Computed values

Q: What does r²SCAN give for DyPaNi₂B₈ (space group Pmc2₁) (remark: 4f levels left out)?
A: The calculated energy band gap is 0.00 eV.